Within PET-OMat-S (machine-learned potential), Ba2Ge3Si in C2221, #20 is found to have a volume per atom of 28 Å³/atom. the tungsten molybdenum carbide WMoC in Pna21, #33 was studied in MACE-MPA-0 (machine-learned potential), where its formation enthalpy equals -0.1 eV per atom. Within PBE+D3(BJ), an isolated sheet of PTe2TiZr in C2/m, #12 (1-layer) is found to have a mean distance to the closest neighbouring atom of 2.644 angstrom, a vertical height h between the lowest and highest atoms of 6.600 angstrom, a lattice parameter a of 3.685 angstrom and a b of 6.405 angstrom. Within r²SCAN+D3(BJ), an isolated sheet of MoS3SeW in Cm, #8 (1-layer) (remark: doubtful) is found to have an ionization potential (IP) of 6.0 eV. A (11-20) slab of lanthanum lutetium oxide LaLuO3 in P3m1, #156 (3.8 Å slab) was studied in DFT (PBE), where its ionization potential (IP) equals 4.6 eV. A (11-20) slab of nickeline (AsNi) (3.6 Å slab) was studied in DFT (PBEsol), where its E_vac − EF equals 4.7 eV. RuCoAl2 intermetallic in R-3m, #166 was studied in r2SCAN meta-GGA, where its formation enthalpy equals -0.7 eV per atom. Within DFT (PBEsol), TaW3Mo intermetallic in Fmm2, #42 is found to have a DOS near EF (about ±0.2 eV) of 0.423 states/eV per atom, a VRH shear modulus G of 130.6 GPa, a polycrystalline Young's modulus (Hill) of 340.6 GPa, a Poisson's ratio (Voigt–Reuss–Hill average) of 0.304, an aggregate compressional wave velocity VP of 5.184 km/s and a transverse elastic wave velocity in the polycrystal of 2.752 km/s. the hafnium zirconium nickel germanide Hf3ZrNi7Ge6 in R-3m, #166 was studied in r2SCAN meta-GGA (remark: doubtful: it includes the strain energy of another functional's geometry), where its formation enthalpy equals -0.6 eV per atom. Within r²SCAN+D3(BJ), the neutral Se vacancy (VSe) (next to 3 Nb) in MoNbS2Se2 in P3m1, #156 (cell size N_atoms = 24) (remark: doubtful) is found to have a DOS near EF (about ±0.4 eV) of 0.211 states/eV per atom. The neutral Ca vacancy (VCa) in calcium copper phosphide CaCuP in P63/mmc, #194 (cell size N_atoms = 24) was studied in DFT (PBEsol), where its DOS near EF (about ±0.4 eV) equals 0.222 states/eV per atom. Within PBE+D3(BJ), an isolated sheet of Mo3SSe4Te in Cm, #8 (1-layer) (remark: doubtful) is found to have an electron affinity χ of 4.0 eV. P substituting for S (site 3 of 3) in TiSnS3Te in P3m1 (under -0.5% of biaxial strain in the (0001) plane (on the ordered crystal's own axes), 8.33% P) was studied in DFT-LDA, where its DOS near EF (about ±0.4 eV) equals 0.290 states/eV per atom. Si3Ge2Sn in P3m1 (under +1% of biaxial strain in the (0001) plane (on the ordered crystal's own axes)) was studied in DFT (PBEsol), where its lattice parameter a equals 4.066 angstrom and its unit-cell parameter c equals 9.843 angstrom. A (001) slab of ullmannite (NiSSb) (11.9 Å slab) was studied in DFT (PBE), where its E_vac − EF equals 4.7 eV. Within DFT (PBE), a (110) slab of potassium gallium phosphide K3GaP2 in C2/c, #15 (21.8 Å slab) is found to have a calculated Eg^dir of 1.198 eV. Within DFT (PBE), a (100) slab of gallium antimonide GaSb in I-4m2, #119 (8.3 Å slab) is found to have a γ_surf of 0.3 J/m². the indium gallium sulfide InGaS2 in P-6m2, #187 was studied in PET-OMat-S+D3(BJ) (machine-learned potential), where its elastic modulus C44 equals 9.34 GPa. The neutral S vacancy (VS) (site 1 of 3) in Ga4S3Se in P3m1, #156 (32-atom simulation cell, -0.8% equibiaxial strain parallel to (0001)) was studied in rev-vdW-DF2, where its calculated max. energy gap near EF equals 0.481 eV and its calculated ε(lowest unoccupied) − ε(highest occupied) equals 0.481 eV. Within r2SCAN meta-GGA, substitutional C on the N site (CN) (next to 1 Ti and 5 Zr) in zirconium titanium nitride Zr2Ti3N5 in I4/mmm, #139 (x_C = 10%) is found to have a lattice parameter a of 3.133 angstrom, a unit-cell parameter c of 21.95 angstrom, an average distance from the dopant site to its 6 nearest neighbors of 2.235 angstrom and a ΔV_atom/V_atom of 0.861 %. Within DFT (PBEsol), the (11-20) wurtzite BN surface (6.4 Å slab) is found to have a γ_surf of 2.6 J/m². A (100) slab of platinum nickel silicide PtNiSi2 in Pmn21, #31 (10.6 Å slab) was studied in DFT (PBEsol) (remark: doubtful: it includes the strain energy of another functional's geometry), where its γ_surf equals 1.8 J/m². Within r²SCAN+rVV10, a (100) slab of tungsten ruthenium nitride WRuN in P4/nmm, #129 (7.0 Å slab) is found to have an E_vac − EF of 4.7 eV. Within DFT (PBE), a (11-20) slab of cobalt copper silicide CoCuSi4 in R-3m, #166 (7.7 Å slab) is found to have an E_vac − EF of 4.5 eV. Within PET-OMat-S (machine-learned potential), YSc3Pt4Bi4 intermetallic in P-43m, #215 is found to have a formation enthalpy of -0.9 eV per atom. the barium strontium platinum antimonide BaSrPt2Sb6 in Amm2, #38 was studied in r2SCAN meta-GGA (remark: doubtful: it includes the strain energy of another functional's geometry), where its ΔE_mix vs. I4mm BaPtSb3 and I4mm SrPtSb3 equals 2.338 meV/atom. Within DFT (PBE), a (0001) slab of ScCd3 intermetallic in P63/mmc, #194 (9.8 Å slab) is found to have a calculated band-gap energy of 0.0 eV. Within SevenNet-0+D3(BJ) (machine-learned potential), the neutral Al vacancy (VAl) (next to 1 As and 3 Sb) in Al2AsSb in P3m1, #156 (36-atom cell, μi = μi(pure element)) is found to have a defect formation energy of 1.1 eV. Ge3Mo8Si3V2 in C2, #5 was studied in DFT (PBE), where its calculated band-gap energy equals 0.0 eV. Within RPBE, a sheet of WSSe in P-3m1 (4 layers) is found to have an electron affinity χ of 4.2 eV. Within PBE+D3(BJ), STeW in C2/m, #12 (remark: doubtful: the result may have an error that comes from the set-up or the analysis) is found to have a me* of 0.49 mₑ. Within PBE+D3(BJ), a neutral S vacancy (site 3 of 4) in InGa3S4 in P3m1 (32-atom cell, from the pure elements) is found to have a defect formation energy of 3.2 eV.